DFT results

Ru(0001) (clean surface), (1-ethyl-1,4-cyclohexadiene)(ethylbenzene)ruthenium adsorbed on a full inhibitor layer of trimethoxy(propyl)silane (bound by Si(nPr)(OMe)3 → SiC6H15O3* + ½ H2; 1.9 per nm²), less one molecule per cell,, 1.57 nm² supercell by optB88-vdW//r2SCAN+rVV10 (remark: not checked against measurements) -> molecular adsorption energy (negative if bound) -1.54 eV
a-Si₃N₄ with 4.3 NH₂/nm² and 4.3 NH/nm², MoO2Cl2 adsorbed on a full inhibitor layer of benzoic acid (bound by PhCOOH + NH2* → C7H5O2* + NH3; 4.3 per nm²), 1.16 nm² supercell by rev-vdW-DF2//r2SCAN+rVV10 (remark: not checked against measurements; one patch of a glass that a learned potential made; the slab has a lower form) -> molecular adsorption energy (negative if bound) -0.34 eV
hydroxylated monoclinic ZrO2(-111), with 4.5 bridging OH per nm², HfI4 adsorbed, 1.33 nm² cell by rev-vdW-DF2//r2SCAN+rVV10 (remark: not checked against measurements; includes a rearrangement of the surface) -> molecular adsorption energy (negative if bound) -2.76 eV
W(110) (clean surface), tetrakis(ethylmethylamido)hafnium adsorbed on a full inhibitor layer of trimethoxy(propyl)silane (bound by Si(nPr)(OMe)3 → SiC5H13O2* + CH2O* + ½ H2; 2.0 per nm²), 1.48 nm² supercell by rev-vdW-DF2//r2SCAN+rVV10 (remark: not checked against measurements) -> molecular adsorption energy (negative if bound) -0.86 eV
Cu(111) (clean surface), bis(hexafluoroacetylacetonato)copper adsorbed, 1.48 nm² supercell by rev-vdW-DF2//r2SCAN+rVV10 (remark: this method missed its lab check on desorption; a lower, reacted state exists; the adsorbed molecule has a nearly broken bond) -> molecular adsorption energy (negative if bound) -1.36 eV
amorphous HfO2 with 6.7 OH per nm², H2O adsorbed on a full inhibitor layer of hexafluoroacetylacetone (enol) (bound by Hhfac + OH* → C5HO2F6* + H2O; 2.5 per nm²), 1.19 nm² cell by optB88-vdW//r2SCAN+rVV10 (remark: r2SCAN+rVV10 missed its lab check on layers' densities and losses; one patch of a glass that a learned potential made) -> molecular adsorption energy (negative if bound) -0.77 eV
bare TiN(100) surface, 1,2-ethanedithiol adsorbed, 1.16 nm² supercell by r2SCAN+rVV10 (remark: not checked against measurements; its electronic state is in doubt) -> molecular adsorption energy (negative if bound) -1.22 eV
amorphous SiO2 with 4.1 OH per nm², TaCl5 adsorbed on a full inhibitor layer of (dimethylamino)trimethylsilane (bound by SiMe3(NMe2) + H* → SiC3H9* + C2H7N; 2.8 per nm²), 1.45 nm² cell by ωB97M-V//r2SCAN+rVV10 (remark: not checked against measurements; one patch of a glass that a learned potential made; the slab has a lower form) -> molecular adsorption energy (negative if bound) -0.62 eV
Mo(110) (clean surface), MoO2Cl2 adsorbed on a full inhibitor layer of benzenethiol (bound by PhSH → C6H5* + S* + ½ H2; 2.0 per nm²), 1.54 nm² supercell by optB88-vdW//r2SCAN+rVV10 (remark: not checked against measurements) -> molecular adsorption energy (negative if bound) -1.95 eV
Ge(100)-(2×1), with one H on each dimer atom, SiH4 adsorbed, 1.28 nm² cell by optB88-vdW//r2SCAN+rVV10 (remark: not checked against measurements) -> molecular adsorption energy (negative if bound) -0.26 eV
amorphous Al₂O₃ surface with an OH density of 7.2 nm⁻², (dimethylamino)dimethyl(octyl)silane adsorbed, 2.22 nm² supercell by ωB97M-V//r2SCAN+rVV10 (remark: not checked against measurements; crowded by its periodic images; one patch of a glass that a learned potential made; the slab has a lower form) -> molecular adsorption energy (negative if bound) -1.96 eV
amorphous InGaZnO₄ surface with an OH density of 6.9 nm⁻², aniline adsorbed, 1.16 nm² supercell by ωB97M-V//r2SCAN+rVV10 (remark: not checked against measurements; one patch of a glass that a learned potential made; the slab has a lower form) -> molecular adsorption energy (negative if bound) -1.28 eV
bare Pt(111), RuO4 adsorbed, 1.07 nm² cell by RPBE//r2SCAN+rVV10 (remark: not checked against measurements; a structure isn't fully relaxed; its electronic state is in doubt) -> molecular adsorption energy (negative if bound) -0.49 eV
AlN(0001), with NH2 on three in four of the top Al atoms and NH3 on the rest, (cyclopentadienyl)tris(dimethylamido)hafnium adsorbed, 1.00 nm² cell by ωB97M-V//r2SCAN+rVV10 (remark: not checked against measurements; the polar slab has an unscreened field) -> molecular adsorption energy (negative if bound) -0.91 eV
Cu₂O(100) with bridging OH at an areal density of 5.6/nm², standing in for copper's native oxide, tricarbonyl(trimethylenemethane)ruthenium adsorbed on a full inhibitor layer of bis(dimethylamino)dimethylsilane (bound by SiMe2(NMe2)2 + H* → SiC4H12N* + C2H7N; 1.4 per nm²), less one molecule per cell,, 1.43 nm² supercell by r2SCAN+rVV10 (remark: not checked against measurements) -> molecular adsorption energy (negative if bound) -0.78 eV
bare Rh(111), H2 adsorbed, 0.99 nm² cell by optB88-vdW//r2SCAN+rVV10 (remark: not checked against measurements; its electronic state is in doubt; r2SCAN+rVV10's magnetism here may be an artefact; the adsorbed molecule has a nearly broken bond) -> molecular adsorption energy (negative if bound) -0.37 eV